DFT results

HSE06 on r²SCAN geometries run on Mo-substituted ZnO (P63mc, Zn-site dopant fraction 6.25%, dopant concentration 2.6×10²¹ cm⁻³), periodic neutral dopants, r2SCAN lattice of the undoped material, dopant site symmetry m, SOC not included (remark: not checked against measurements; another form is close in energy, and other methods may prefer it) finished: band center of the majority-spin Mo d impurity band in the conduction band relative to E_VBM = 5.03 eV, bottom edge of the Mo d level (majority spin) in the CB relative to the VBM = 4.67 eV, top of the majority-spin Mo d level in the conduction band above the valence band edge = 5.31 eV, occupation of the Mo d level in the conduction band in the majority-spin channel = 0.0 %, fraction on Mo of the Mo d level in the majority-spin conduction band = 55 %